Compound, Symmetry, Case, Functional, Remark, Result
Zn2SbTi3O8, "R-3m, #166", "biaxial ε∥ = +2%, (10-10) plane", MACE-MPA-0 (machine-learned potential), -, "energy relative to the unstrained cell 5.152 meV/atom; mean in-plane stress, positive in tension 3.342 GPa"
K4TlInCl6, C2/m, +1.5% biaxial strain in the (010) plane, DFT-PBEsol, -, "energy relative to the unstrained cell 1.359 meV/atom; mean in-plane stress, positive in tension 0.463 GPa"
Ga8P4As3Sb, P3m1, +1% uniaxial strain along [11-20], PET-OMAD-S (machine-learned potential), -, "energy relative to the unstrained cell 0.633 meV/atom; uniaxial stress, positive in tension 0.920 GPa"
PtI2Br, "C2/c, #15", "biaxial ε∥ = -1%, (001) plane", MACE-MPA-0 (machine-learned potential), -, "energy relative to the unstrained cell 0.249 meV/atom; mean in-plane stress, positive in tension -0.115 GPa"
orthorhombic tridymite (SiO2), "C222_1, #20", "biaxial ε∥ = +0.8%, (010) plane", non-SCC DFTB (tight binding), -, "energy relative to the unstrained cell 0.145 meV/atom; mean in-plane stress, positive in tension 0.206 GPa"
Ta2WCo9, "R3m, #160", "biaxial ε∥ = +1%, (10-10) plane", MACE-MPA-0 (machine-learned potential), -, "energy relative to the unstrained cell 3.188 meV/atom; mean in-plane stress, positive in tension 4.185 GPa"
Rh6Pt, "C2/m, #12", "ε = +1.6% along [010], all other strain components zero", PET-OMat-S (machine-learned potential), -, "energy relative to the unstrained cell 4.261 meV/atom; uniaxial stress, positive in tension 5.876 GPa"
TiSn2Pt2Se10, "P3m1, #156", -1.2% axial strain in the [1-100] direction, vdW-DF2, "doubtful: the cells may differ in a second way, such as a distortion that only some of them made, so their differences needn't come from the stated change", "energy relative to the unstrained cell 0.377 meV/atom; uniaxial stress, positive in tension -1.004 GPa"
YLuAl2O6, "P-3m1, #164", +1% axial strain in the [1-100] direction, PET-MAD-S 1.6 (machine-learned potential), -, "energy relative to the unstrained cell 0.681 meV/atom; uniaxial stress, positive in tension 1.877 GPa"
CsNaCd2Sb2, "P-3m1, #164", -1.5% axial strain in the [1-100] direction, PET-MAD-S 1.6 (machine-learned potential), -, "energy relative to the unstrained cell 0.910 meV/atom; uniaxial stress, positive in tension -0.652 GPa"
C6H6N4O2, "P-1, #2", "biaxial ε∥ = +1.5%, (001) plane", r2SCAN+D3(BJ), -, "energy relative to the unstrained cell 0.387 meV/atom; mean in-plane stress, positive in tension 0.369 GPa"
Sc2ZnSb4, "P-4m2, #115", "biaxial ε∥ = +0.8%, (001) plane", PET-MAD-S 1.6 (machine-learned potential), -, "energy relative to the unstrained cell 0.985 meV/atom; mean in-plane stress, positive in tension 0.820 GPa"
Pt2Pd3Cu, P4/mmm, +0.8% uniaxial strain along [100], EAM (force field), -, "energy relative to the unstrained cell 0.466 meV/atom; uniaxial stress, positive in tension 1.282 GPa"
Ta2O5, "C2/m, #12", "biaxial ε∥ = -2.25%, (010) plane", SevenNet-l3i5 (machine-learned potential), -, "energy relative to the unstrained cell 7.274 meV/atom; mean in-plane stress, positive in tension -2.797 GPa"
K2Sn4SeS7, "P1, #1", "(010) in-plane biaxial strain of +3%, no out-of-plane cell relaxation", DFT-PBEsol, -, "energy relative to the unstrained cell 6.108 meV/atom; mean in-plane stress, positive in tension 1.180 GPa"
W2SSe2Te, "P3m1, #156", "biaxial ε∥ = -0.8%, (0001) plane", SevenNet-0+D3(BJ) (machine-learned potential), -, "energy relative to the unstrained cell 1.658 meV/atom; mean in-plane stress, positive in tension -1.655 GPa"
La5Y3Sb8, R-3m, +1.5% biaxial strain in the (0001) plane, vdW-DF3-opt1, -, "energy relative to the unstrained cell 3.467 meV/atom; mean in-plane stress, positive in tension 1.235 GPa"
Ga4TaNb3O16, C2, -3.6% uniaxial strain along [001], DFT-PBEsol, -, "energy relative to the unstrained cell 11.72 meV/atom; uniaxial stress, positive in tension -9.553 GPa"
GeSi5, "C222, #21", "biaxial ε∥ = +3%, (001) plane", DFT-PBEsol, -, "energy relative to the unstrained cell 17.52 meV/atom; mean in-plane stress, positive in tension 4.405 GPa"
Mg2Hg6S5Se3, "P3m1, #156", "biaxial ε∥ = -2.4%, (11-20) plane", MACE-MPA-0+D3(BJ) (machine-learned potential), -, "energy relative to the unstrained cell 5.199 meV/atom; mean in-plane stress, positive in tension -1.258 GPa"
Mg2TiSiN4, "Pmn2_1, #31", "biaxial ε∥ = +1%, (001) plane", DFT-PBEsol, -, "energy relative to the unstrained cell 1.816 meV/atom; mean in-plane stress, positive in tension 2.591 GPa"
Si5C2Sn3, "Cm, #8", +2% axial strain in the [010] direction, SevenNet-0 (machine-learned potential), -, "energy relative to the unstrained cell 2.088 meV/atom; uniaxial stress, positive in tension 1.665 GPa"
FeTi2Ga2, "P4/mbm, #127", "biaxial ε∥ = +3%, (001) plane", DFT-r2SCAN, doubtful, "energy relative to the unstrained cell 12.91 meV/atom; mean in-plane stress, positive in tension 4.205 GPa"
Pb3Sn2Se5, I4/mmm, "+1% biaxial strain in the (001) plane, other dimensions held", vdW-DF2, -, "energy relative to the unstrained cell 2.025 meV/atom; mean in-plane stress, positive in tension 1.009 GPa"